Task: estimate the r2SCAN+D3(BJ)-ATM result for Al3 As4 Ga2 P1 [R3m].
Answer: computed widest gap near the Fermi level 1.648 eV and computed gap between filled and empty levels 1.648 eV

Task: estimate the GGA-PBEsol result for a neutral Cu vacancy in Ti2MoCu [Fm-3m] (32-atom cell, from the pure elements).
Answer: formation energy 2.05 eV